BN (F-43m), O on N's site next to a vacancy of B, charge +1, spin 3/2, about C3v symmetry, nucleus: B with 4 N at 1.56 Å, 3.82 Å from the atom with the most spin, mean of 6 alike by r2SCAN on HSE06 geometries (remark: a state with opposed spins is lower; not HSE06's ground state) -> quadrupole coupling eQVzz/h of ¹¹B 0.06 MHz, net spin on the atom (in its Voronoi cell) 0.005 electrons